According to PBEsol on HSE06 geometries, an osmium substitutional on gallium in cubic GaAs (charge 0, spin 1/2, about C3v symmetry, nucleus: As with 1 Os at 2.38 Å and 3 Ga at 2.46 to 2.49 Å, 2.38 Å from the atom with the most spin, mean of 3 alike) (remark: sensitive to the k-mesh; rough, as it's sensitive to the k-mesh; the isotropic part lacks core polarization; in a test radical the isotropic part was over 25% off the all-electron value) has a ⁷⁵As isotropic hyperfine coupling constant a_iso of -4.92 MHz and a ⁷⁵As anisotropic HFCC (A∥ − A_iso)/2 of -2.69 MHz.